Calculated properties

According to HSE06+D3, Ge2As2S6ClF (Cm) has a formation enthalpy of -0.5 eV/atom.
According to r²SCAN+rVV10, MgBe3Te4 (Pmn21) has a magnetization M of 0.0 μB/atom.
According to HSE06, with the vacuum from r²SCAN+rVV10, the (0001) face of Nb2MoO6(SO4)2 (R-3) has an ionization potential from the HSE06 hybrid functional of 10.67 eV and a HSE06 electron affinity of the most stable surface of 7.90 eV.
According to r2SCAN, the (001) surface of NbSiAs (P4/nmm) has an E_surf of 0.9 J m⁻².
At the r²SCAN+D4 level, Al2SiS2 (P-3m1) shows a density ρ of 2.24 g/cm³ and an E_hull (compound itself excluded from the hull) of 37 meV atom⁻¹.
According to r2SCAN, Cu2AuO4 (C2/m) (remark: the magnetic order is undecided) has a magnetization M of 0.0 μB/atom.
According to r2SCAN, Ag2CuReO4Te (P212121) has a density ρ of 5.74 g/cm³, an E_hull (compound itself excluded from the hull) of 54 meV atom⁻¹ and a cohesive energy (E_coh) of 4.33 eV/atom.
At the r2SCAN level, GdPaO4 (R-3m) shows a highest magnetic moment on any atom of 6.89 μB, a volume magnetization μ_0M of 0.00 T and an E(lowest non-FM order) − E(FM) of -1.1 meV per magnetic atom.